(100) silicon substrate, originally bare with buckled dimers in a p(2×2) pattern, that has taken up 1.7 × 10¹⁴ HCl/cm², recoil ejection of Cl from the surface, kick along the outward normal to the Cl atom, which has 1 Cl-Si bond to the surface and is outermost, 1.18 nm² cell at 0 K, one trajectory after a recoil of 5.04 eV; r²SCAN molecular dynamics; greatest force pulling the Cl back: 2.61 eV/Å; rise of the Cl at the greatest force: 0.60 Å; angle of its flight from the normal (as the Cl comes clear): 17 degrees; kinetic energy of its lateral motion (as the Cl comes clear): 0.06 eV; kinetic energy of the slab (as the Cl comes clear): 0.29 eV; largest displacement in the slab (as the Cl comes clear): 0.36 Å